Computed values

compound & symmetry & case & method & remark & surface energy [J/m2] \\
\hline
La2NTe(001) surface & P4/nmm & 9.3 Å film & rMS-RPBEl & doubtful: it includes the strain energy of another functional's geometry & 0.2 \\
Ni2CuAl2 & P3m1 & (11-20) surface, 7.9 Å film & TM & doubtful: it includes the strain energy of another functional's geometry & 2.0 \\
Hf2ZrTaSi2 & Fmm2 & (110) surface, 4.5 Å film & DFT-HSE06 & doubtful: it includes the strain energy of another functional's geometry & 2.3 \\
barium indate (Ba2In2O5) & C2/m & (001) slab, 11.9 Å film & HISS & doubtful: it includes the strain energy of another functional's geometry & 1.1 \\
Nb2Ru3Al(110) surface & P4/mmm & 4.4 Å film & DFT-HSE06 & doubtful: it includes the strain energy of another functional's geometry & 2.3 \\
CdGaAsS(11-20) surface & R3m & 8.1 Å film & DFT-PBEsol & - & 0.5 \\
YPt2Sn(10-10) surface & P6_3/mmc & 7.8 Å film & SOGGA & doubtful: it includes the strain energy of another functional's geometry & 1.9 \\
Ag4Cu(110) surface & Pmmm & 4.5 Å film & DFT-r2SCAN & - & 1.0 \\
α-magnesium sesquicarbide(100) surface & - & 10.5 Å film & DFT (LDA) & doubtful: it includes the strain energy of another functional's geometry & 1.6 \\
NiPt & I41/amd & (001) surface, 3.8 Å film & DFT (LDA) & - & 2.6 \\
ScInS2 & P63/mmc & (11-20) surface, 3.7 Å film & DFT-HSE06 & - & 0.4 \\
Au2Ag3(10-11) surface & R-3m & 9.9 Å film & DFT-r2SCAN & - & 1.0 \\
Ag3Al & C2/m & (100) surface, 8.0 Å film & DFT-PBEsol & doubtful: the cells may differ in a second way, such as a distortion that only some of them made, so their differences needn't come from the stated change & 1.2 \\
NbGa(101) surface & I4_1/amd & 10.7 Å film & DFT-r2SCAN & - & 2.4 \\
tin selenide (SnSe) & I4/mmm & (110) slab, 12.1 Å film & DFT-r2SCAN & - & 0.2 \\
LaPtAuAl2(100) surface & P4/nmm & 8.7 Å film & DFT-HSE06 & doubtful: it includes the strain energy of another functional's geometry & 1.3 \\
PbCd2ZnSe4(010) surface & Cm & 6.4 Å film & PET-MAD-S 1.6 (machine-learned potential) & - & 0.3 \\
RbSrSb(101) surface & P4/nmm & 9.3 Å film & DFT-PBEsol & - & 0.3 \\
HfZr4C4(101) surface & I4/m & 11.8 Å film & r2SCAN+SOC & doubtful: it includes the strain energy of another functional's geometry & 2.4 \\
RhPt2Zn & R-3m & (10-10) surface, 7.9 Å film & DFT-HSE06 & doubtful: it includes the strain energy of another functional's geometry & 1.8 \\
Tl2RuCl2Br4(110) surface & C2/m & 11.3 Å film & HISS & doubtful: it includes the strain energy of another functional's geometry & 0.0 \\
ordered Ta0.6Nb0.4W(110) surface & P2/m & 4.7 Å film & optPBE-vdW & doubtful: it includes the strain energy of another functional's geometry & 3.1 \\
HfTi2Ga2(100) surface & P4/mbm & 3.6 Å film & rev-vdW-DF2 & doubtful: it includes the strain energy of another functional's geometry & 2.2 \\
YInSe3(010) surface & P2_1/m & 4.1 Å film & DFT-HSE06 & - & 0.3 \\
Mn2CoZn(110) surface & P4mm & 6.0 Å film & DFT-r2SCAN & doubtful: it includes the strain energy of another functional's geometry & 1.6 \\
Hf2MnIr(110) surface & P4/mmm & 4.5 Å film & DFT-PBEsol & - & 2.1 \\
Pt2Ni3 & I4/mmm & (110) surface, 5.7 Å film & MEAM (force field) & - & 2.0 \\
CaLaSi2(001) surface & Cmcm & 9.8 Å film & GAM & doubtful: it includes the strain energy of another functional's geometry & 0.9 \\
LiLuTe2(11-20) surface & R-3m & 6.3 Å film & DFT-PBEsol & - & 0.8 \\
ordered MgGe0.5Si0.5O3(010) surface & P2_1/c & 10.1 Å film & HISS & doubtful: it includes the strain energy of another functional's geometry & 1.5 \\
Ag5Se(10-10) surface & P-62m & 13.1 Å film & rMS-RPBEl & doubtful: it includes the strain energy of another functional's geometry & 0.5 \\
NaPdTl2F6 & I4/mmm & (100) surface, 8.9 Å film & r2SCAN+SOC & doubtful: it includes the strain energy of another functional's geometry & 0.4 \\